We ran MS2 on vacancy-ordered double perovskite Cs2PbCl6 (Fm-3m) (remark: doubtful: it includes the strain energy of another functional's geometry) and found that its ΔEf is -1.50 eV/atom.
We ran DFT-LDA on Ba4HIN2 (R-3m, #166) (remark: doubtful: it includes the strain energy of another functional's geometry) and found that its ΔEf is -1.02 eV/atom.
We ran rev-vdW-DF2 on GeInSSb (P3m1, #156) and found that its ΔEf is -0.24 eV/atom.
We ran r2SCAN meta-GGA on AlC2Mo2Ti (P63/mmc, #194) and found that its ΔEf is -0.56 eV/atom.
We ran DFT (PBEsol) on LiNaPbSe4Zn (Pc, #7) and found that its ΔEf is -0.62 eV/atom.
When ZrTiAs2O (C2/m) is calculated with r2SCAN+D3(BJ), the ΔEf is -1.63 eV/atom.
We ran DFT (PBEsol) on AgCuPdZn (P4mm, #99) and found that its ΔEf is -0.11 eV/atom.
When Ra3Sr3Se2O4 (P-1) is calculated with r2SCAN meta-GGA, the ΔEf is -2.45 eV/atom.
When zirconia (P42/nmc, #137) is calculated with DFT (PBEsol) (remark: doubtful: two programs disagree under PBEsol), the ΔEf is -3.54 eV/atom. In experiments on ZrO2 (phase not stated), the formation enthalpy is -266 kcal/mol.
We ran r2SCAN meta-GGA on LiAgAl2Te4 (I-4) and found that its ΔEf is -0.65 eV/atom.
When BGaIn2P3Sb (Amm2, #38) is calculated with PET-OMat-S (machine-learned potential), the ΔEf is -0.06 eV/atom.
We ran r2SCAN meta-GGA on GaO2SY (P4mm, #99) and found that its ΔEf is -2.58 eV/atom.
We ran DFT (PBEsol) on Cl6CsLiTe (P312, #149) and found that its ΔEf is -1.27 eV/atom.
We ran DFT-LDA on HfSe5Sn2Te (Cm, #8) (remark: doubtful: it includes the strain energy of another functional's geometry) and found that its ΔEf is -0.59 eV/atom.
We ran HSE06 hybrid DFT on MgLaNi2P2 (P-3m1) and found that its ΔEf is -1.00 eV/atom.
When MgSe3Te2Zn4 (P1, #1) is calculated with vdW-DF3-opt2 (remark: doubtful: it includes the strain energy of another functional's geometry), the ΔEf is -0.65 eV/atom.